Simulation summary

| compound | space group | functional | result |
|---|---|---|---|
| Ca2PdSn3 | Cm | r2SCAN | R(450 nm) 55 %; R(550 nm) 54 %; R(633 nm) 55 %; R(650 nm) 55 % |
| benitoite-type KCaP3O9 | - | r2SCAN shifted to the HSE06 gap | n∞ 1.52; ε_inf 2.32; RI at 589 nm 1.53; long-wavelength refractive-index anisotropy 0.025; optical birefringence at 589 nm 0.027; Abbe's number 82 |
| monoclinic Sc3MgN | Cm, no. 8 | r2SCAN | product of resistivity and electron mean free path along the least favourable axis 125 ×10⁻¹⁶ Ω m² |
| monoclinic LiBa2AlS4 | P2_1/m, no. 11 | r2SCAN with spin–orbit coupling | VB spin splitting 0.00 meV; valence-band spin-splitting strength αv 0.00 eV Å; energy separation of the spin-split conduction bands 0.00 meV; spin-splitting parameter α of the conduction band 0.00 eV Å |
| rhombohedral RbRhF6 | R-3, no. 148 | HSE06 | calculated electronic band gap 2.05 eV |
| monoclinic ZrTiNi2Sn2 | Pm, no. 6 | HSE06 | calculated electronic band gap 0.57 eV |
| V3Mo6Cr2 | C2/m | r2SCAN | second-order elastic constant C44 120 GPa; second-order elastic constant C55 123 GPa; second-order elastic constant C66 107 GPa; second-order elastic constant C15 25.5 GPa; second-order elastic constant C25 -27.9 GPa; second-order elastic constant C35 6.2 GPa |
| hexagonal Sr4OI6 | P6_3mc, no. 186 | r2SCAN+rVV10 | mean net atomic charge of Sr from Bader analysis 1.56 e; mean net atomic charge of O from Bader analysis -1.51 e; mean net atomic charge of I from Bader analysis -0.79 e |